Calculations on hydrogen in an interstitial position (H_i) in KAu(IO3)4 (C2) (in equilibrium with the phases into which the crystal would decompose) with r2SCAN with HSE06 band edges (remark: further charges may be stable) yield a formation energy with Fermi level in mid gap of 0.44 eV.

Calculations on V vacancy in brannerite-type CdV2O6 (C2/m) (in the growth that favours it most) with r2SCAN with HSE06 band edges yield a formation energy with Fermi level in mid gap of 5.22 eV.

Calculations on interstitial H in TiSn2O4 (P42/mbc) (in the growth that favours it most) with r2SCAN with HSE06 band edges yield a formation energy with Fermi level in mid gap of 1.01 eV.

With r2SCAN+rVV10 with HSE06 band edges, we obtain for Hg on Zn's site in HgZn2Se3 (Cc) (site 4a at 0.0 0.25 0.51, in the growth that favours it most) a formation energy with Fermi level in mid gap of 0.14 eV.